Computed values

InAl2Bi3 (P3m1) by PET-MAD-S 1.6 (machine-learned potential) → compression modulus 42 GPa
HfTiS4 (P-3m1), (0001)-plane biaxial strain: -2% by r2SCAN+D3(BJ) → strain-induced change in total energy 10.34 meV/atom, avg. in-plane stress (+ = tension) -3.933 GPa
LiMnS2 (R-3m) by DFT (PBE) (remark: not the ground state) → cell parameter a 3.529 Å, unit-cell edge length c 18.09 Å, ρ 3.217 g/cm3, mean nearest-neighbour (NN) spacing 2.497 Å, shortest Mn–neighbor distance in the first coordination shell 2.456 Å, distance from manganese to the furthest atom in its first coordination sphere 2.456 Å
Ni4ZnO5 (Immm), -0.75% biaxial strain in the (001) plane by DFT (PBEsol) (remark: doubtful) → net magnetic moment μ 0.48 μ_B/atom
Sn2GeSi3N8 (Pm), (001)-plane biaxial strain: +3.6% by SevenNet-l3i5 (machine-learned potential) → strain-induced change in total energy 25.14 meV/atom, avg. in-plane stress (+ = tension) 8.402 GPa
cuprite Cu2O, (001)-plane biaxial strain: +3% by PET-OMAD-S+D3(BJ) (machine-learned potential) → strain-induced change in total energy -0.528 meV/atom, avg. in-plane stress (+ = tension) 0.044 GPa
TiVN2 (Pmm2) by DFT (PBEsol) → near-Fermi-level density of states (DOS, window half-width ≈ 0.2 eV) 0.774 states/eV per atom, mean carrier speed at the Fermi energy 2.184 10⁵ m/s
TaReS2Se2 (P3m1) by rev-vdW-DF2 → ρ 8.270 g/cm3, mean nearest-neighbour (NN) spacing 2.478 Å, cell parameter a 3.349 Å, unit-cell edge length c 12.18 Å, average of the 6 shortest interatomic distances from the Ta site 2.531 Å
TaVO5 (Pnma), (001)-plane biaxial strain: -3.6% by PET-OMat-S+D3(BJ) (machine-learned potential) → strain-induced change in total energy 21.30 meV/atom, avg. in-plane stress (+ = tension) -5.619 GPa
Ru2CoNi (P3m1) by MACE-MPA-0 (machine-learned potential) → cell volume per atom 12.6 Å³ per atom
Ca2MgH4P2O10 (P-1), -1% biaxial strain in the (001) plane by PBE0@PBE → calculated minimum direct band gap 8.509 eV
FePt (R-3m), nonmagnetic calculation by DFT (r2SCAN) → calculated bandgap energy 0.00 eV; vs experiment: FePt (P4/mmm): band gap 0 eV (metallic, no gap)
VOF3 (P2_1/c), (010)-plane biaxial strain: +1.5% by PBE+D3(BJ) → distance from vanadium to the furthest atom in its first coordination sphere 1.887 Å, out-of-plane strain ε⊥ for the (010) orientation -0.920 %
GaSnAs2 (R-3m), pressurized to 7.5 GPa by DFT (PBE) (remark: doubtful) → mean carrier speed at the Fermi energy 9.694 10⁵ m/s
Ga2SbAs (Pmn21) by r2SCAN+rVV10 → cell volume per atom 25.4 Å³ per atom
LiScS2 (R-3m), (0001)-plane biaxial strain: -2% by DFT (PBEsol) → min. optical phonon freq. at Γ (imag. as negative) 202.0 1/cm, mean high-frequency relative permittivity 7.387
SiTiN (Pmn2_1) by PET-OMat-S (machine-learned potential) → min. optical phonon freq. at Γ (imag. as negative) 119.4 1/cm
bcc Mo by revPBE → near-Fermi-level density of states (DOS, window half-width ≈ 0.2 eV) 0.637 states/eV per atom, mean carrier speed at the Fermi energy 7.728 10⁵ m/s, polycrystalline shear modulus in the Voigt-Reuss-Hill approximation 120.2 GPa, E_Hill 312.1 GPa, C11 457.8 GPa, C12 159.0 GPa; vs experiment: shear modulus 120 GPa (bcc), Young's modulus 317 GPa (bcc, 294 K), C11 466.1 GPa (bcc, single crystal, 300 K), C12 176 GPa (bcc, single crystal, 298 K)
InGaAlP3 (P3m1), (0001)-plane biaxial strain: -2% by HSE06@PBE → calculated bandgap energy 1.87 eV
CdGeCS (Pmm2), in the ZnGeCS lattice by HSE06+D3(BJ) → calculated bandgap energy 0.73 eV
ε-MoO3, uniaxial strain ∥ [010]: +1.6%, transverse dimensions constant by rVV10 → strain-induced change in total energy 2.515 meV/atom, longitudinal stress in uniaxial tension (+) or compression (−) 3.920 GPa
LiYCr3O8 (P3m1) by PBE+U → formation energy from the elements -2.47 eV per atom
BaSrZr2O6 (Pmm2), -3% uniaxial strain parallel to [100] by DFT (PBEsol) → strain-induced change in total energy 11.11 meV/atom, longitudinal stress in uniaxial tension (+) or compression (−) -7.588 GPa
Mn3FeNi4 (P4/mmm), -2% biaxial strain in the (001) plane by DFT (PBEsol) → out-of-plane strain ε⊥ for the (001) orientation 3.252 %
NaBa3BiO6 (R-3c), uniaxial strain ∥ [1-100]: +2%, transverse dimensions constant by MACE-MPA-0 (machine-learned potential) → strain-induced change in total energy 2.513 meV/atom, longitudinal stress in uniaxial tension (+) or compression (−) 2.196 GPa
MoAg (Cmmm), +2.4% uniaxial strain parallel to [100] by DFT (PBEsol) (remark: without LO-TO splitting) → highest phonon wavenumber at q = 0 (without LO–TO splitting) 211 1/cm
KLaHf2O6 (Pmm2) by DFT (PBE) (remark: doubtful) → direction-averaged hole mass mh (harmonic mean) 1.508 m₀
Ge2SSe, two-dimensional (2D) nanosheet, both in-plane lattice constants changed by +2% by WC (remark: doubtful) → CBM effective mass 0.22 m₀
zinc-blende GaSb (F-43m), on the lattice of GaBi by DFT (PBE) → mean nearest-neighbour (NN) spacing 2.789 Å, average of the 4 shortest interatomic distances from the Sb site 2.789 Å
CuPt-ordered Ga2PAs by DFT (PBE) → cell volume per atom 22.3 Å³ per atom
Sn4S3Se5 (Cm), ordered, space group Cm, 33% unlike pairs by r2SCAN+D3(BJ) (remark: doubtful: it includes the strain energy of another functional's geometry) → formation energy from the elements -0.49 eV per atom
ScGe2SbTe5 (P3m1), +2% biaxial strain in the (0001) plane by rev-vdW-DF2 → calculated minimum direct band gap 0.348 eV